DFT results

Task: estimate the DFT (r2SCAN) result for a Ti dopant on a Zr site (Ti$_\text{Zr}$) in Fe$_8$Nb$_3$Zr (R3m, No. 160) (1 in 4) (remark: doubtful).
Answer: lattice parameter a 4.900 Å, unit cell dimension c 24.03 Å, mean dopant-site bond length (CN = 16) 2.889 Å and change in average atomic volume -0.747 %

Q: What does DFT (r2SCAN) give for the (101) surface of Ti3PdNi2 (P4/mmm) (10.8 Å film)?
A: The γ$_{surf}$ is 2.1 J/m².

Task: estimate the hybrid DFT (HSE06) result for a Ga dopant on a Hg site (Ga$_\text{Hg}$) in HgB$_4$O$_7$ (Pmn2$_1$, No. 31) (1 in 4).
Answer: calculated width of the largest electronic gap close to E$_F$ 3.642 eV, calculated energy gap between occupied and unoccupied states 1.382 eV, total spin moment m$_s$ of the cell 1 μB and maximum local spin moment 0.263 μB

Task: estimate the BLYP result for SnRh$_2$Ba(10-10) surface (P6$_3$/mmc, No. 194) (7.9 Å film).
Answer: work function Φ 2.2 eV

Q: What does SOGGA give for CrW$_4$Ta$_3$ (P4/mmm, No. 123)?
A: The density of states within about 0.2 eV of the Fermi energy is 0.500 states/eV per atom.

Task: estimate the OFR2 result for a Sn dopant on a Ge site (Sn$_\text{Ge}$) in KGeH$_3$ (P2$_1$/m, No. 11) (1 in 6) (remark: doubtful: it includes the strain energy of another functional's geometry).
Answer: energy of substitution 0.3 eV

Task: estimate the DFT (PBEsol) result for Cu$_3$Ag$_2$(001) surface (I4/mmm, No. 139) (8.7 Å film) (remark: doubtful).
Answer: work function Φ 4.5 eV

Task: estimate the DFT (PBEsol) result for Au$_3$RhCa$_4$(10-10) surface (R-3m, No. 166) (4.3 Å film) (remark: doubtful).
Answer: density of states within about 0.2 eV of the Fermi energy 0.487 states/eV per atom